r²SCAN gives GaPdSrBa (space group R3m) a unit-cell parameter a of 4.471 angstrom, a length of lattice vector c of 25.33 angstrom, a volumetric mass density of 4.557 g/cm3, a mean nearest-neighbour (NN) spacing of 2.959 angstrom and a minimum interatomic distance of 2.581 angstrom.
HSE gives the point defect Ag_Zn in ZnBF₅ (space group C2/c) (1/4 substitution) a unit-cell parameter a of 7.228 angstrom, a cell length b of 8.267 angstrom, a length of lattice vector c of 7.233 angstrom, a mean distance between the dopant and its 2 nearest neighbours of 2.003 angstrom and a ΔV/V (per-atom volumes) of 4.263 %.
HSE gives the point defect Bi_Mg in Zn₂MgSe₂Te (space group Imm2) (1/5 substitution) a unit-cell parameter a of 4.163 angstrom, a cell length b of 12.90 angstrom, a length of lattice vector c of 5.976 angstrom, a mean distance between the dopant and its 4 nearest neighbours of 2.996 angstrom and a ΔV/V (per-atom volumes) of 2.098 %.
GGA-PBEsol gives LaPt4Si (space group Cmmm) a unit-cell parameter a of 5.637 angstrom, a cell length b of 8.714 angstrom, a length of lattice vector c of 4.297 angstrom, a volumetric mass density of 14.90 g/cm3, a mean nearest-neighbour (NN) spacing of 2.637 angstrom and a mean Pt–neighbor distance (8 nearest neighbors) of 2.700 angstrom.
r²SCAN gives Ag₃SO₄F (space group P-43m) a unit-cell parameter a of 4.995 angstrom.
r²SCAN gives CaSn2Bi2 (space group R-3m) a unit-cell parameter a of 4.540 angstrom, a length of lattice vector c of 27.44 angstrom, a volumetric mass density of 7.074 g/cm3, a mean nearest-neighbour (NN) spacing of 3.093 angstrom and a minimum interatomic distance of 3.045 angstrom.
r²SCAN predicts that the point defect Zn_Al in Al₂Ag₃La (space group P6/mmm) (1/12 substitution) has a unit-cell parameter a of 5.734 angstrom, a length of lattice vector c of 4.260 angstrom, a mean distance between the dopant and its 6 nearest neighbours of 2.702 angstrom and a ΔV/V (per-atom volumes) of -0.101 %.
r²SCAN gives the point defect S_As in In₄NPAs₂ (space group P-42m) (1/8 substitution) a unit-cell parameter a of 5.758 angstrom, a length of lattice vector c of 5.797 angstrom, a mean distance between the dopant and its 4 nearest neighbours of 2.633 angstrom and a ΔV/V (per-atom volumes) of -0.191 %.
r2SCAN+D3(BJ) gives As substituting for Se (next to 3 Bi) in Ba2Bi2Se5 (space group P-3m1) (1 in 20) a unit-cell parameter a of 4.385 angstrom, a length of lattice vector c of 17.18 angstrom, a mean distance between the dopant and its 3 nearest neighbours of 2.888 angstrom and a ΔV/V (per-atom volumes) of -0.228 %.
HSE predicts that the point defect In_Y in CuYSe₂ (space group P2₁/c) (1/8 substitution) has a unit-cell parameter a of 6.635 angstrom, a cell length b of 7.289 angstrom, a length of lattice vector c of 7.056 angstrom, a mean distance between the dopant and its 11 nearest neighbours of 3.147 angstrom and a ΔV/V (per-atom volumes) of -0.033 %.
r2SCAN+D3(BJ) gives the point defect Bi_Ta in 2H-TaS₂ (dopant: Bi, 25%) a unit-cell parameter a of 3.389 angstrom, a length of lattice vector c of 12.36 angstrom, a mean distance between the dopant and its 6 nearest neighbours of 2.696 angstrom and a ΔV/V (per-atom volumes) of 6.545 %.
r²SCAN predicts that the point defect Sb_Al in C38-type AlMnGe (1/8 substitution) has a unit-cell parameter a of 3.958 angstrom, a length of lattice vector c of 6.003 angstrom, a mean distance between the dopant and its 9 nearest neighbours of 2.796 angstrom and a ΔV/V (per-atom volumes) of 5.543 %.
r²SCAN predicts that RhSn2 (space group I4/mcm) has a unit-cell parameter a of 6.431 angstrom, a length of lattice vector c of 5.710 angstrom, a volumetric mass density of 9.571 g/cm3, a mean nearest-neighbour (NN) spacing of 2.801 angstrom and a mean Sn–neighbor distance (15 nearest neighbors) of 3.232 angstrom. When it is measured, a = 6.41, c = 5.65 Å (CuAl2 type (C16)). When RhSn2 (CoGe2 type) is measured, the density is 9.39 g/cm³ (low-temperature form).
r²SCAN predicts that Zn₃Au₄Ti (space group P4/mmm) has a unit-cell parameter a of 4.478 angstrom and a length of lattice vector c of 6.385 angstrom.
r²SCAN predicts that Pb substituting for In in InAl2As3 (space group Cc) (1 in 8) has a unit-cell parameter a of 7.131 angstrom, a cell length b of 12.41 angstrom, a length of lattice vector c of 7.118 angstrom, a mean distance between the dopant and its 4 nearest neighbours of 2.782 angstrom and a ΔV/V (per-atom volumes) of 0.882 %.
r²SCAN gives the point defect P_N (site 1 of 7) in V₂Nb₃Ta₂N₇ (space group P3m1) (dopant: P, 14.3%) a unit-cell parameter a of 2.938 angstrom, a length of lattice vector c of 20.37 angstrom, a mean distance between the dopant and its 6 nearest neighbours of 2.476 angstrom and a ΔV/V (per-atom volumes) of 6.144 %.
HSE gives K₂HTiF₇ (space group P2₁/m) a unit-cell parameter a of 6.159 angstrom, a cell length b of 6.028 angstrom and a length of lattice vector c of 9.237 angstrom.
r²SCAN predicts that Sn substituting for W (site 1 of 3) in W2N3 (space group Cm) (1 in 12) has a unit-cell parameter a of 5.059 angstrom, a cell length b of 8.658 angstrom, a length of lattice vector c of 5.337 angstrom, a mean distance between the dopant and its 6 nearest neighbours of 2.169 angstrom and a ΔV/V (per-atom volumes) of 1.999 %.
r²SCAN predicts that the point defect Zr_Ag in hcp Ag (space group P6₃/mmc) (1/36 substitution) has a unit-cell parameter a of 2.913 angstrom, a length of lattice vector c of 4.757 angstrom, a mean distance between the dopant and its 12 nearest neighbours of 2.930 angstrom and a ΔV/V (per-atom volumes) of 0.698 %.
r²SCAN predicts that Ti10Ga6C (space group P-31m) has a unit-cell parameter a of 7.582 angstrom and a length of lattice vector c of 5.291 angstrom.
GGA-PBEsol predicts that Hg substituting for Zn in Fe2ZnAl (space group I4/mmm) (1 in 9) has a unit-cell parameter a of 3.638 angstrom, a length of lattice vector c of 7.451 angstrom, a mean distance between the dopant and its 12 nearest neighbours of 2.657 angstrom and a ΔV/V (per-atom volumes) of 1.728 %.
r²SCAN gives the point defect Cl_N in ZrHf₃CN₃ (space group Pm-3m) (1/12 substitution) a unit-cell parameter a of 4.608 angstrom, a mean distance between the dopant and its 6 nearest neighbours of 2.522 angstrom and a ΔV/V (per-atom volumes) of 3.172 %.
GGA-PBEsol predicts that a thin film exposing the (100) face of SnRu₂Mg₂ (roughly 10 angstroms thick, using the ordered phase's crystallographic axes) has a unit-cell parameter a of 4.156 angstrom, a cell length b of 6.576 angstrom, a mean nearest-neighbour (NN) spacing of 2.562 angstrom and a thickness t measured between outermost atomic centres of 8.477 angstrom.
GGA-PBEsol predicts that a (10-10) film of CaMgAu2 (about 9 Å thick (on the ordered crystal's own axes)) has a unit-cell parameter a of 4.657 angstrom, a cell length b of 13.56 angstrom, a mean nearest-neighbour (NN) spacing of 2.773 angstrom and a thickness t measured between outermost atomic centres of 7.910 angstrom.